Calculated properties

Q: What does rev-vdW-DF2 give for Sn_{Bi} (12-fold site) in Bi2Ba5O2 in P4/mmm (1 in 8) (remark: doubtful)?
A: The net spin magnetic moment per cell is 0.003 μ_B and the max. atomic spin moment ms is 0.000 μ_B.

Task: estimate the GGA-PBEsol result for Cd_{Y} in YAP (yttrium monoaluminate) (1 in 8).
Answer: substitution energy E_sub 8.32 eV

Q: What does PET-OMat-S (machine-learned potential) give for AlCu4Zr in F-43m?
A: The GH is 30.89 GPa, the E_VRH is 85.87 GPa, the C11 is 145.9 GPa, the C12 is 121.8 GPa, the C44 is 56.81 GPa and the isotropic Poisson ratio (VRH) is 0.390.

Task: estimate the GGA-PBEsol result for the (100) CaLiAs surface in P4/nmm (10.5 Å film).
Answer: surface formation energy 0.97 J m⁻²

Task: estimate the LAK result for Pb_{Sb} in L21 Ni2MgSb (1 in 8).
Answer: N(E) within ~0.4 eV of EF 0.440 states/eV per atom

Q: What does HSE06 hybrid DFT give for Sc_{In} in In2La6CO in Fm-3m (1 in 8)?
A: The N(E) within ~0.4 eV of EF is 0.514 states/eV per atom.

Q: What does vdW-DF-C09 give for the (110) Mo5W4 surface in I4/mmm (20.0 Å film)?
A: The work function φ is 4.38 eV.

Task: estimate the HSE06 hybrid DFT result for ZnLa2O4 in P-1.
Answer: calculated maximum bandgap in the neighbourhood of the Fermi energy 4.637 eV and calculated E_gap (HOMO-LUMO) 4.637 eV